Simulation summary

| Compound | Case | Method | Remark | Thermochemical threshold energy at 0 K [eV] |
|---|---|---|---|---|
| the gas-phase dissociative electron attachment e⁻ + SiMe2(OSiMe3)2 → (CH3)3SiOSi(CH3)2OSi(CH2)(CH3)2⁻ + H | parent molecule: octamethyltrisiloxane | r2SCAN-D4//ωB97X-D3(BJ) | not checked against measurements | 2.90 |
| the gas-phase dissociative electron attachment e⁻ + ZrCl2(OH)2 → ZrCl(OH)2⁻ + Cl | - | CCSD(T)//ωB97X-D3(BJ) | not checked against measurements | 4.32 |
| appearance of O⁺ from gaseous B(O)H under electron impact (co-products: BH + 2 e⁻) | - | ωB97M-V//ωB97X-D3(BJ) | not checked against measurements; unsure, as CCSD(T) disagrees | 23.36 |
| gas-phase dissociative ionization e⁻ + AlMe3(PH3) → AlMe3⁺ + PH3 + 2 e⁻ | - | CCSD(T)//ωB97X-D3(BJ) | not checked against measurements | 9.38 |
| gas-phase dissociative electron attachment e⁻ + AcOEt → CH3C(O)OCH2 + CH3⁻ | parent molecule: ethyl acetate | PBE0-D3(BJ)//ωB97X-D3(BJ) | not checked against measurements; a structure keeps a stray imaginary mode | 3.74 |
| gas-phase dissociative ionization e⁻ + InMe2(vinyl) → InMe(vinyl)⁺ + CH3 + 2 e⁻ | - | ωB97M-V//ωB97X-D3(BJ) | not checked against measurements | 8.65 |
| electron-impact ion-pair formation from gas-phase Mn(OAc) giving Mn⁺ + OAc⁻ | - | PBE0-D3(BJ)//ωB97X-D3(BJ) | not checked against measurements | 7.87 |
| appearance of F⁺ from gaseous MnO2F under electron impact (co-products: MnO2 + 2 e⁻) | - | ωB97M-V//ωB97X-D3(BJ) | not checked against measurements; a ground state's spin is unsure | 21.69 |
| gas-phase dissociative electron attachment e⁻ + SnCl2(NMe2) → SnCl2 + NMe2⁻ | - | PBE0-D3(BJ)//ωB97X-D3(BJ) | not checked against measurements | 0.65 |
| the gas-phase dissociative electron attachment e⁻ + Sn(allyl) → Sn + allyl⁻ | - | PBE0-D3(BJ)//ωB97X-D3(BJ) | not checked against measurements; an atom's spin-orbit lowering may be too small | 1.65 |
| gas-phase dissociative ionization e⁻ + Zn(iPr)2 → Zn(iPr) + iPr⁺ + 2 e⁻ | - | r2SCAN-D4//ωB97X-D3(BJ) | not checked against measurements | 9.67 |
| gas-phase dissociative electron attachment e⁻ + GaMe(NEt2) → Ga(NEt2) + CH3⁻ | - | r2SCAN-D4//ωB97X-D3(BJ) | not checked against measurements | 1.20 |
| O⁻ formation from gaseous VO(OH)2 by electron-induced ion-pair dissociation, leaving V(OH)2⁺ | - | B2GP-PLYP-D3(BJ)//ωB97X-D3(BJ) | not checked against measurements | 12.48 |
| gas-phase dissociative electron attachment e⁻ + BMe2I → BMe2⁻ + I | - | r2SCAN-D4//ωB97X-D3(BJ) | not checked against measurements | 3.74 |
| H⁻ formation from gaseous PbH4 by electron-induced ion-pair dissociation, leaving PbH3⁺ | - | PBE0-D3(BJ)//ωB97X-D3(BJ) | not checked against measurements | 9.63 |
| the gas-phase dissociative electron attachment e⁻ + HfCl3(OiPr) → HfCl2(OiPr) + Cl⁻ | - | r2SCAN-D4//ωB97X-D3(BJ) | not checked against measurements | 1.73 |
| gas-phase dissociative electron attachment e⁻ + Al(SiMe3)Cl → Al(SiMe3) + Cl⁻ | - | B2GP-PLYP-D3(BJ)//ωB97X-D3(BJ) | not checked against measurements | 0.52 |
| dissociative electron capture by gaseous ZrHCl to give ZrH + Cl⁻ | - | B2GP-PLYP-D3(BJ)//ωB97X-D3(BJ) | not checked against measurements; a ground state's spin is unsure | 1.81 |
| gas-phase dissociative ionization e⁻ + InH3(PMe3) → InH3 + PMe3⁺ + 2 e⁻ | - | CCSD(T)//ωB97X-D3(BJ) | not checked against measurements | 8.72 |
| gas-phase dissociative ionization e⁻ + (SiMeCl2)2 → CH3SiCl2SiCl2CH2 + H⁺ + 2 e⁻ | parent molecule: 1,1,2,2-tetrachloro-1,2-dimethyldisilane | ωB97M-V//ωB97X-D3(BJ) | not checked against measurements | 17.80 |
| gas-phase dissociative ionization e⁻ + InH(NMe2)2 → InH(NMe2) + NMe2⁺ + 2 e⁻ | - | r2SCAN-D4//ωB97X-D3(BJ) | not checked against measurements; a ground state's spin is unsure; the ion is taken intact, though it has a lower isomer | 10.79 |
| gas-phase ion-pair formation e⁻ + SiCl(NMe2)3 → Si(NMe2)3⁺ + Cl⁻ + e⁻ | - | PBE0-D3(BJ)//ωB97X-D3(BJ) | not checked against measurements | 6.45 |
| the gas-phase dissociative electron attachment e⁻ + Rh(NO) → Rh⁻ + NO | - | r2SCAN-D4//ωB97X-D3(BJ) | not checked against measurements; an atom's spin-orbit lowering may be too small | 1.94 |
| gas-phase dissociative electron attachment e⁻ + Zr(tBu)Cl3 → ZrCl3 + tBu⁻ | - | ωB97M-V//ωB97X-D3(BJ) | not checked against measurements | 2.75 |
| O atom elimination from WO2Br upon gas-phase electron capture to leave the WOBr⁻ anion | - | B2GP-PLYP-D3(BJ)//ωB97X-D3(BJ) | not checked against measurements; a ground state's spin is unsure | 5.44 |
| the gas-phase dissociative electron attachment e⁻ + SiF3(NH2) → SiF2(NH2)⁻ + F | - | ωB97M-V//ωB97X-D3(BJ) | not checked against measurements | 5.23 |
| gas-phase dissociative electron attachment e⁻ + C5F10O → i-C3F7 + CF3CO⁻ | parent molecule: perfluoro(3-methyl-2-butanone) | B2GP-PLYP-D3(BJ)//ωB97X-D3(BJ) | not checked against measurements | 1.72 |
| the gas-phase dissociative electron attachment e⁻ + Mo(OAc)3 → Mo(OAc)2⁻ + OAc | - | r2SCAN-D4//ωB97X-D3(BJ) | not checked against measurements; a ground state's spin is unsure | 3.63 |
| gas-phase dissociative ionization e⁻ + TiMeF2 → TiF2⁺ + CH3 + 2 e⁻ | - | B2GP-PLYP-D3(BJ)//ωB97X-D3(BJ) | not checked against measurements | 10.60 |
| gas-phase dissociative electron attachment e⁻ + PCl2(NHtBu) → PCl(NHtBu) + Cl⁻ | - | ωB97M-V//ωB97X-D3(BJ) | not checked against measurements | -0.05 |
| gas-phase dissociative ionization e⁻ + Ag(CNMe) → Ag + CNMe⁺ + 2 e⁻ | CNMe: methyl isocyanide | r2SCAN-D4//ωB97X-D3(BJ) | not checked against measurements | 11.53 |
| gas-phase dissociative electron attachment e⁻ + Ir(OMe) → Ir⁻ + OCH3 | - | CCSD(T)//ωB97X-D3(BJ) | not checked against measurements | 1.25 |